First-principles data

When rhombohedral Ga$_2$N$_4$Sb$_3$Ti$_8$ [R3] is calculated with PBEsol, the density is 5.96 g/cm³, the energy above competing phases is 80 meV/atom and the states at Fermi level is 0.45 per eV per atom.

When orthorhombic O$_4$PdSr$_3$ [Pmmm] is calculated with r²SCAN, the density is 5.73 g/cm³, the energy above competing phases is 14 meV/atom and the cohesive energy is 5.05 eV/atom.

When Pd3B [P21/c] (no spin) is calculated with r²SCAN, the density is 10.29 g/cm³, the cohesive energy is 4.87 eV/atom and the states at Fermi level is 0.326 per eV per atom. In experiments on Pd3B (Pnma), the density is 10.925 g/cm³ (X-ray).

When monoclinic AsGa$_3$S$_3$ [Cm] is calculated with r2SCAN+rVV10, the density is 4.10 g/cm³, the energy above competing phases is 19 meV/atom and the cohesive energy is 3.74 eV/atom.

When K4Mg3AlTe4SCl3 [P1] is calculated with r²SCAN, the density is 2.91 g/cm³, the energy above competing phases is 59 meV/atom and the cohesive energy is 3.24 eV/atom.

We ran r²SCAN on Cs3Ta2As4O12Cl [P21/c] and found that its density is 4.79 g/cm³, its energy above competing phases is 44 meV/atom and its cohesive energy is 5.01 eV/atom.

When tetragonal BiTa$_{26}$W$_3$ [P4/mmm] is calculated with PBEsol, the density is 17.07 g/cm³, the energy above competing phases is 49 meV/atom and the states at Fermi level is 1.08 per eV per atom.

We ran r²SCAN on cubic Lu$_2$O$_7$Si$_2$ [Fd$\bar{3}$m] and found that its density is 8.00 g/cm³, its energy above competing phases is 120 meV/atom and its cohesive energy is 6.81 eV/atom. Experiment gives Lu2O7Si2 (thortveitite type, monoclinic, C2/m) a density of 6.23 g/cm³.